Calculated properties

orthorhombic Pu (Fddd) / HSE06 / DOS within ~0.2 eV of E_F 0.828 states/eV per atom / mean Fermi speed 3.377 10⁵ m/s
tetragonal CoHoC (P4_2/mmc), at 5 GPa / PBEsol / unit-cell edge length a 3.547 Å / lattice constant c 6.645 Å / density ρ 9.372 g/cm^3 / average nearest-neighbor distance ⟨d_NN⟩ 1.992 Å / d_min(Co–first shell) 1.773 Å / longest Co–neighbour distance in the first coordination sphere 1.773 Å
trigonal Mo3WSe3Te5 (P3m1), under biaxial strain of -3% in the (0001) plane / r2SCAN+rVV10 / calculated lowest direct bandgap 1.079 eV
tetragonal Bi2Cr2Ra (I4/mmm), at 0.5 GPa / HSE06 / calculated VBM–CBM gap 0.0 eV
tetragonal HgNi6Mn (P4/mmm) / vdW-DF (remark: doubtful: it includes the strain energy of another functional's geometry) / formation energy per atom 0.1 eV/atom
U3ReO12 (Im-3m), +1.5% biaxial strain in the (110) plane / r2SCAN / mean biaxial stress (tension positive) 3.316 GPa
monoclinic Hg2PdIn2Cl8 (C2/m) / rVV10 (remark: without LO-TO splitting) / ω_max(Γ) 320 cm^-1
monoclinic BiKSSe (Cm) / PET-OMAD-S+D3(BJ) (machine-learned potential) / cell volume per atom 27 A^3/atom
monoclinic HgNaTe (C2/m) / r2SCAN / cell volume per atom 33 A^3/atom
rhombohedral In4Ga3As4Sb3 (R3m) / r2SCAN (remark: doubtful: the gap is so narrow that the bands may be crossed or inverted) / calculated lowest direct bandgap 0.088 eV
monoclinic KH2PO3S (Cm), under biaxial strain of +1% in the (001) plane / vdW-DF / m_e* 0.47 m₀
monoclinic C10H10Br2N2Pd (C2/m) / rVV10 / formation energy per atom -0.2 eV/atom
tetragonal NiMnSi4 (P4/mmm) / r2SCAN / DOS within ~0.2 eV of E_F 0.467 states/eV per atom
tetragonal Ni2CoAlC (P4/mmm) / HSE06 / magnetization M 0.4 Bohr magnetons per atom
orthorhombic Ga4La3 (Immm) / HSE06 / DOS within ~0.2 eV of E_F 0.489 states/eV per atom
rhombohedral Co3RuW2 (R-3m) / r2SCAN / formation energy per atom 0.1 eV/atom
monoclinic SbSc3S4Te2 (Cm) / PET-MAD-S 1.6 (machine-learned potential) / lowest zone-center optical phonon frequency (negative if imaginary) 38.47 cm^-1
monoclinic Ga2Ag2STe3 (Pm), ordered, space group P1, 50% unlike pairs / PET-OMAD-S (machine-learned potential) / highest Gamma-point phonon wavenumber of the calculated cell 364.5 cm^-1 / energy relative to the C2 ordering 96.69 meV atom⁻¹
orthorhombic Ag3FeF7 (Cmmm) / WC (remark: doubtful: it includes the strain energy of another functional's geometry) / formation energy per atom -1.4 eV/atom
triclinic C6H11NSe5 (P1), at 2 GPa / TPSSh / calculated VBM–CBM gap 2.1 eV
cubic PdRuSc2 (Fm-3m) / r2SCAN / density ρ 7.270 g/cm^3 / average nearest-neighbor distance ⟨d_NN⟩ 2.805 Å / unit-cell edge length a 6.477 Å / avg. NN distance at the Pd site (8 neighbors) 2.805 Å
tetragonal Li5PTe (P4/mmm) / PBEsol (remark: without LO-TO splitting) / ω_max(Γ) 452 cm^-1
orthorhombic SnMgO2 (Imma), at the lattice parameters of CdSnO2 / evGW0@r2SCAN / calculated VBM–CBM gap 3.1 eV
cubic NiUSr2O6 (Fm-3m) / PBEsol / cell volume per atom 13 A^3/atom